Calculated properties

[HSE06 hybrid DFT] Cu3ZnInSnO6 in P21: theoretical bandgap energy = 1.7 eV
[GW (G₀W₀@HSE06)] ordered Sn0.125Ge0.75Si0.125 in R3m, start: HSE06: theoretical bandgap energy = 0.6 eV
[r2SCAN meta-GGA] Ni4TiGe3O12 in R-3: mass per unit volume = 5.93 g/cm3, decomposition energy ΔEd (compound minus competing phases) = 42 meV per atom, atomization energy per atom = 5.23 eV atom⁻¹
[HSE06 hybrid DFT] LiBa2Mg2Al5N8 in P42/m: cell volume per atom = 12 Å3/atom
[HSE06 hybrid DFT] zircon-type YAsO4 in I41/amd: theoretical bandgap energy = 6.1 eV
[r2SCAN+U] CuVO3 in Imma: cell volume per atom = 16 Å3/atom
[r2SCAN meta-GGA] Sr2CoRuO6 in P4/mbm: mass per unit volume = 6.08 g/cm3, decomposition energy ΔEd (compound minus competing phases) = 24 meV per atom, atomization energy per atom = 5.23 eV atom⁻¹, density of states at the Fermi energy = 0.20 per eV per atom
[GGA-PBEsol] SrLa2BeN3 in P4/mmm, (110) face: E_vac − EF = 1.9 eV
[r2SCAN meta-GGA] VW2C3 in P63/mmc: E_form = -0.2 eV atom⁻¹
[HSE06 hybrid DFT] ordered Cd0.25Zn0.75SnN2 in P-4: theoretical band gap with SOC = 1.03 eV
[r2SCAN meta-GGA] titanium trialuminide in I4/mmm, helium interstitial defect (He(i)) (remark: in a cell of 32 atoms): binding energy of a single interstitial He atom = -3.53 eV, effective volume of one added helium atom = 7.1 Å^3
[RPBE] Y15Ga3TeS11 in P1 (remark: −0.32 eV and −0.55 eV on other faces): nitrogen adsorption energy calculated with the RPBE functional = -0.33 eV
[r2SCAN+rVV10] Zr2TiC2 in P-3m1: cell volume per atom = 14 Å3/atom
[r2SCAN meta-GGA] Mg2Ni3Pt in R-3m, (10-11) face: specific surface energy = 1.7 J m-2
[r2SCAN meta-GGA] Cr2Te4O11 in P21/c: mass per unit volume = 5.11 g/cm3, decomposition energy ΔEd (compound minus competing phases) = -3 meV per atom, atomization energy per atom = 4.25 eV atom⁻¹
[r2SCAN meta-GGA] Sc2Zr4GeSe12 in C2/m: mass per unit volume = 4.93 g/cm3, decomposition energy ΔEd (compound minus competing phases) = 36 meV per atom, atomization energy per atom = 4.93 eV atom⁻¹
[r2SCAN+U] manganese(II) phosphate in P21/c, neutral oxygen monovacancy (V(O)): vacancy-induced change in total magnetic moment = 0.00 μB
[r2SCAN meta-GGA] Cu2Mg2PH4Cl7 in Pc: E_form = -1.0 eV atom⁻¹
[r2SCAN meta-GGA] cesium chromate in Cmc21: net magnetic moment μ = 0.0 Bohr magnetons per atom
[r2SCAN+rVV10] In2SeS2 in Cm: cell volume per atom = 24 Å3/atom
[r2SCAN+rVV10] Tl5Nb4Se8 in Pm: cell volume per atom = 25 Å3/atom
[r2SCAN+rVV10] W9S16 in Cmcm: net magnetic moment μ = 0.0 Bohr magnetons per atom
[r2SCAN meta-GGA] Tm3Rh2Ge2 in Pbcm, (100) face: specific surface energy = 1.4 J m-2
[r2SCAN meta-GGA] SrAgCuSiTe4 in I-4: theoretical lowest direct bandgap = 0.81 eV